First-principles data

a single aluminum adatom supported on monolayer ZrS$_2$ in the 1T phase was studied in r2SCAN+rVV10 (remark: may depend on the cell and k-mesh), where its d$_{TS}$(ad–S), shortest, lowest-barrier hop equals 2.52 Å, its Δz from the clean surface's topmost atom, at the saddle point of the hop with the lowest activation energy equals 1.73 Å, its q$_{Bader}$ at the saddle point of the easiest hop equals 0.97 e and its magnitude of the adatom's Hirshfeld magnetic moment (spin only) at the easiest hop's transition state equals 0.00 Bohr magnetons.